DFT-HSE06 predicts that tetragonal OsFePb₂O₆ (I4mm) has a maximum local magnetic moment of 3.82 Bohr magnetons, a μ_0M of 0.18 T and a magnetic energy difference ΔE = E_other − E_FM (lowest-energy other order) of -135 meV per magnetic atom.

DFT-r2SCAN gives triclinic W₇Sc₈Gd₈TeO₄₈ (P1) (remark: the magnetic order is undecided) a maximum local magnetic moment of 6.88 Bohr magnetons, a μ_0M of 0.00 T and a magnetic energy difference ΔE = E_other − E_FM (lowest-energy other order) of 0.0 meV per magnetic atom.

r²SCAN+U gives monoclinic Co₂MgBi₂O₈ (C2/m) a maximum local magnetic moment of 2.58 Bohr magnetons, a μ_0M of 0.00 T and a magnetic energy difference ΔE = E_other − E_FM (lowest-energy other order) of -10 meV per magnetic atom.

r²SCAN+rVV10 gives tetragonal TiScH₄ (P4/mmm) a maximum local magnetic moment of 0.54 Bohr magnetons, a μ_0M of 0.00 T, a magnitude of the spin polarisation P at the Fermi energy of 0.00 % and a magnetic energy difference ΔE = E_other − E_FM (lowest-energy other order) of -53 meV per magnetic atom.

r²SCAN+U predicts that cubic FeCo₄LiO₈ (F4̄3m) has a maximum local magnetic moment of 3.78 Bohr magnetons, a μ_0M of 0.00 T and a magnetic energy difference ΔE = E_other − E_FM (lowest-energy other order) of -21 meV per magnetic atom.

DFT-r2SCAN gives monoclinic Ni₄Se₂O₆ClF₃ (Pc) a maximum local magnetic moment of 1.68 Bohr magnetons, a μ_0M of 0.00 T and a magnetic energy difference ΔE = E_other − E_FM (lowest-energy other order) of -18 meV per magnetic atom.

DFT-r2SCAN predicts that monoclinic CoMnGe₂ (P2₁) has a maximum local magnetic moment of 2.74 Bohr magnetons, a μ_0M of 0.00 T, a magnitude of the spin polarisation P at the Fermi energy of 0.00 % and a magnetic energy difference ΔE = E_other − E_FM (lowest-energy other order) of -17 meV per magnetic atom.

r²SCAN+U predicts that monoclinic Ti₂MnCu₂O₈ (C2/m) (remark: the magnetic order is undecided) has a maximum local magnetic moment of 2.56 Bohr magnetons, a μ_0M of 0.00 T and a magnetic energy difference ΔE = E_other − E_FM (lowest-energy other order) of -11 meV per magnetic atom.

DFT-r2SCAN gives orthorhombic Sc₁₂Ni₃N₁₂H₂ (Immm) (remark: the magnetic order is undecided) a maximum local magnetic moment of 0.45 Bohr magnetons, a μ_0M of 0.03 T, a magnitude of the spin polarisation P at the Fermi energy of 37 % and a magnetic energy difference ΔE = E_other − E_FM (lowest-energy other order) of 0.0 meV per magnetic atom.

DFT-r2SCAN gives VOs7 (P-6m2) (remark: the magnetic order is undecided) a maximum local magnetic moment of 1.10 Bohr magnetons, a μ_0M of 0.00 T, a magnitude of the spin polarisation P at the Fermi energy of 0.00 % and a magnetic energy difference ΔE = E_other − E_FM (lowest-energy other order) of -0.6 meV per magnetic atom.

DFT-r2SCAN gives tetragonal W₄UC₄ (I4/m) (remark: the magnetic order is undecided) a maximum local magnetic moment of 1.41 Bohr magnetons, a μ_0M of 0.17 T and a magnitude of the spin polarisation P at the Fermi energy of 7 %.

DFT-r2SCAN gives orthorhombic MgCu₂Rb₃F₉ (Cmcm) a maximum local magnetic moment of 0.74 Bohr magnetons, a μ_0M of 0.00 T and a magnetic energy difference ΔE = E_other − E_FM (lowest-energy other order) of -32 meV per magnetic atom.